DFT results

compound	symmetry	case	theory	remark	result
CuAsO$_4$	I$\bar{4}$	Zn$_{\mathrm{Cu}}$, site fraction 1/4	PET-OMat-S (machine-learned potential)	-	energy of substitution -1.20 eV
Pb$_6$MgS$_7$	C2/m	-	MS0	-	electron effective mass 0.23 m₀
SnSc$_2$S$_4$	P4/mmm	N$_{\mathrm{S}}$ (next to 4 Sc and 2 Sn), doped with 25% nitrogen	optB88-vdW	-	density of states within about 0.4 eV of the Fermi energy 0.128 states/eV per atom
Co$_3$Fe$_4$	R$\bar{3}$m	(0001)-oriented surface, film thickness 17.0 Å	hybrid DFT (HSE06)	-	computed electronic band gap 0.00 eV
ZnZrHfMg	P4mm	(1 1 0)-oriented surface, film thickness 6.5 Å	HISS+SOC	-	computed electronic band gap 0.00 eV
In$_3$Ti$_4$Hf$_2$	C2/m	(1 0 0)-oriented surface, film thickness 6.9 Å	HSEsol	doubtful: it includes the strain energy of another functional's geometry	γ$_{surf}$ 1.89 J m-2
RhIr$_2$Cr	Ama2	Pd$_{\mathrm{Rh}}$, site fraction 1/8	DFT (r2SCAN)	-	energy of substitution 0.49 eV
Ni$_4$Pd$_3$Co	I4/mmm	-	SevenNet-l3i5 (machine-learned potential)	-	formation energy per atom 0.04 eV atom⁻¹
ordered W$_{0.5}$Mo$_{0.5}$S$_2$	Cmm2	2D slab, 4 monolayers	r2SCAN+rVV10	-	ionization potential (IP) 5.50 eV
ScYLa$_2$O$_6$	Pm	Ba$_{\mathrm{La}}$ (site 2 of 2), site fraction 1/8	DFT-PBEsol	-	cell length a 5.950 Å; b-axis lattice constant 3.896 Å; lattice parameter c 6.312 Å; ⟨d⟩ from the doped site to its 7 NNs 2.650 Å; change in cell volume per atom 1.199 %
InCuTiMg	P4mm	(1 1 0)-oriented surface, film thickness 10.7 Å	DFT (r2SCAN)	-	work function φ 4.06 eV
Al$_8$Sc$_3$La	Cm	-	DFT (r2SCAN)	-	density of states within about 0.4 eV of the Fermi energy 0.536 states/eV per atom
AuPt$_9$V$_2$	P4/mmm	Va$_{\mathrm{Pt}}$ (q = 0) (site 1 of 4), cell size N$_{atoms}$ = 24	DFT (r2SCAN)	doubtful	total spin moment per cell 3.555 Bohr magnetons
Ruddlesden-Popper SnBa$_2$O$_4$	I4/mmm	As$_{\mathrm{O}}$ (next to 1 Sn), site fraction 1/20	TM	doubtful: it includes the strain energy of another functional's geometry	energy of substitution 6.01 eV
In$_3$ZnMg$_6$Ca$_4$	P1	-	hybrid DFT (HSE06)	-	formation energy per atom -0.24 eV atom⁻¹
PdRu$_3$Zr$_2$Si$_3$	Amm2	v$_{\mathrm{Ru}}$ (q = 0) (site 2 of 2), cell size N$_{atoms}$ = 36	BEEF-vdW	-	density of states within about 0.4 eV of the Fermi energy 0.552 states/eV per atom